Computed values

[ωB97M-V//ωB97X-D3(BJ)] gas-phase ion-pair formation e⁻ + MgMe(NH2) → Mg(NH2)⁺ + CH3⁻ + e⁻ (remark: not checked against measurements): thermochemical threshold at 0 K = 9.79 eV
[r2SCAN-D4//ωB97X-D3(BJ)] dissociative electron attachment to gas-phase CClBrI2 yielding I⁻ and CClBrI (remark: not checked against measurements): thermochemical threshold at 0 K = -1.61 eV
[CCSD(T)//ωB97X-D3(BJ)] gas-phase dissociative electron attachment e⁻ + nPrCHO → CH3CH2CHCHO + H⁻, parent molecule: butanal (remark: not checked against measurements): thermochemical threshold at 0 K = 3.13 eV
[B2GP-PLYP-D3(BJ)//ωB97X-D3(BJ)] F⁻ + SrF⁺ ion-pair channel of gas-phase SrF2 under electron impact (remark: not checked against measurements): thermochemical threshold at 0 K = 7.90 eV